DFT results

r²SCAN predicts that Co4BC in Fdd2 has a mean B–neighbor distance (6 nearest neighbors) of 1.950 Å.

r²SCAN predicts that Sc4Ga2AlBN8 in P1 has a mean B–neighbor distance (6 nearest neighbors) of 1.997 Å.